At the HSE06 on r2SCAN+rVV10 geometries level, (Zn, Zr) co-doped layered hexagonal GaN with 16.7% Zn and 16.7% Zr on the cation sites, layers held flat (on a wurtzite-phase (0001) template at -2% epitaxial strain, single quasirandom Ga32Zn8Zr8N48 supercell) (remark: this method missed its lab check) shows a calculated band-gap energy (counting any defect levels) of 2.62 eV.
At the HSE level, the O-Hf pair (O_i–Hf_Si) in beta-trisilicon tetranitride (total spin moment of 0 μB in the 0 charge state and 1 μB in the -1 charge state) (remark: a lower electronic state was found; one charge is never the lowest (negative U); one vibration describes it poorly; such values missed their lab check) shows a dimensionless Huang–Rhys coupling constant S for the defect relaxing in charge state 0 from its charge -1 geometry of 62, an accepting-mode phonon energy ħΩ for charge state 0, along the 0/-1 configuration coordinate of 41 meV, a dimensionless Huang–Rhys coupling constant S for the defect relaxing in charge state -1 from its charge 0 geometry of 57 and an accepting-mode phonon energy ħΩ for charge state -1, along the 0/-1 configuration coordinate of 49 meV.
At the HSE level, Hf on Al's site next to Zr on Al's site in wurtzite AlN [P63mc] (in its lowest form at each charge) (remark: not checked against measurements) shows a relaxation volume of the defect with charge -1, electron chemical potential at the VBM of 18.5 Å3, a relaxation volume of the defect with charge -1, electron chemical potential at the CBM of 11.5 Å3, a dE_f/dε_∥ ((001) biaxial strain, tension positive, charge state -1, EF = E_VBM) of -646 meV/%, a dE_f/dε for uniaxial stress ∥ [100] (ε > 0 in tension, q = -1, EF = E_VBM, min. over orientations) of -258 meV/% and a strain coefficient of the formation energy (tension positive) for uniaxial loading along [100] with free lateral relaxation, most positive over orientations, charge -1, Fermi level at EV of -215 meV/%.
According to harmonic transition-state theory on rev-vdW-DF2, the reaction Ru(tmm)(CO)3* → Ru(CH2C(CH)CH2)(CO)3* + H* on Ru(10-15) precovered with 2.4 tmm per nm² (1.69 nm² cell, tmm: trimethylenemethane) (remark: this method missed its lab check on clean surfaces' barriers; a ligand is bound by another atom than usual; the barrier may be far too high, as the path may not begin at the reactant's lowest pose; may be too fast, as any rise to the separated fragments isn't counted) has a log10(kf/s⁻¹) at 200 °C of 8.0, a log10(kf/s⁻¹) at 300 °C of 9.1 and a log10(kf/s⁻¹) at 400 °C of 10.0.